cyclo[CCH(O)CH2CH2CCHCH2CH]* + O* → cyclo[CCH(O)CH2CH2CCHCHCH]* + OH* on Rh(111) by r2SCAN+rVV10//rev-vdW-DF2 (remark: not checked against measurements; the slab's lower magnetic state isn't used) → energy change of the surface reaction, each species adsorbed on its own -0.48 eV
Si, interstitial Os, charge +1, spin 1/2, about D2d symmetry, nucleus: Si with 4 Si at 2.36 to 2.40 Å and 1 Os at 2.71 Å, 2.71 Å from the atom with the most spin, mean of 4 alike by PBEsol on HSE06 geometries (remark: sensitive to the k-mesh; the isotropic part lacks core polarization) → Si-29 contact hyperfine constant 3.72 MHz, ²⁹Si anisotropic HFCC A_aniso (A∥ = A_iso + 2A_aniso) 0.39 MHz
interstitial O in amorphous In-Ga-Zn oxide (In:Ga:Zn = 1:4:1), at a site where it rests at charge 0 as a peroxide ion, with O bonded to Ga at 1.95 Å, Ga at 2.09 Å, and O bonded to Ga at 1.92 Å, Ga at 1.96 Å by HSE06 (remark: a learned potential made the glass; not checked against measurements, and a related check on crystals missed; a single hole may be bound too weakly; one site in one model) → effective two-electron correlation energy (U_eff) -0.33 eV
the gas-phase reaction ZrF3(OH) → ZrF3 + OH by PBE0-D3(BJ) → reactant Zr-O distance to the leaving group 1.897 Å, total Wiberg-Mayer bond index to the leaving ligand 1.06, relaxed stretching force constant of the bond being broken 443 N/m, Σq_Bader over the atoms of the leaving ligand, reactant state -0.64 e, De to unrelaxed fragments 555 kJ mol⁻¹
bare cubic TaN(100), distorted, reacted SiHCl3 (split into Cl2HSi (on Ta) and Cl (on Ta)), coverage 0.65 per nm² by r2SCAN on r2SCAN+rVV10 geometries (remark: the thin slab distorts; the surface is metastable, as it has a lower form; other products may be lower) → work function Φ of the adsorbate/substrate system 3.76 eV
methylated a-SiO2 (SiOCH model) with 2.8 Si-CH3 and 1.4 OH per nm², bis(ethylcyclopentadienyl)ruthenium adsorbed on a full inhibitor layer of butylphosphonic acid (bound by BuPO3H2 + OH* → PC4H10O3* + H2O; 0.7 per nm²), 1.45 nm² supercell, gas pressure 10 Pa by transition-state theory on rev-vdW-DF2//r2SCAN+rVV10 (remark: not checked against measurements; one patch of a glass that a learned potential made; the slab may have a lower form; with estimated vibrations) → log10 θ_mol,eq (fractional, non-reactive) at 250 °C -7.2
bare Mo(110), full inhibitor layer of tris(dimethylamino)(methyl)silane (bound by SiMe(NMe2)3 → SiC5H15N2* + C2H6N*), 1.54 nm² cell, 1.3 molecules per nm² by r2SCAN+rVV10 → diameter of the largest gap after removing the most weakly bound molecule 7.1 Å, fractional surface coverage by the molecules' van der Waals spheres 0.91, largest gap diameter 1.2 Å, average adsorbate height above the surface (to the top atom of each molecule) 4.7 Å
the gas-phase dissociation GeH2(OMe)2⁻ → GeH(OMe)2 + H⁻ by ωB97M-V//ωB97X-D3(BJ) (remark: not checked against measurements; the ion is at best metastable) → ΔE_diss(0 K) 2.31 eV
product complex for the gas-phase silylation reaction Ir(CH2CHCH2)(CO)3 + SiH4 → Ir(SiH3)(CO)3 + CH3CHCH2, spin-zero state by PW6B95-D3(BJ)//ωB97X-D3(BJ) (remark: not checked against measurements) → enthalpy change from the free reactants at 298 K -98.4 kJ mol⁻¹
amorphous HfO2 with 6.7 OH per nm², (cyclopentadienyl)tris(dimethylamido)hafnium adsorbed on a full inhibitor layer of butylamine (bound by BuNH2 + OH* → C4H10N* + H2O; 4.2 per nm²), less one molecule per cell,, 1.19 nm² cell, gas at 10 Pa by transition-state theory on r2SCAN+rVV10 (remark: not checked against measurements; one patch of a glass that a learned potential made; with estimated vibrations) → log10 θ_mol,eq (fractional, non-reactive) at 250 °C -8.3
gaseous PtO2⁺, doublet, cation of: platinum dioxide by r2SCAN-D4//ωB97X-D3(BJ) → change in electronic energy from doublet to quartet 0.34 eV
the reaction HCOOH* → COOH* + H* on Ni(111) by optB88-vdW//rev-vdW-DF2 (remark: the same calculation in rev-vdW-DF2 missed its lab check) → Ea from the adsorbed reactant 0.59 eV, apparent activation energy relative to the gas-phase reactant -0.12 eV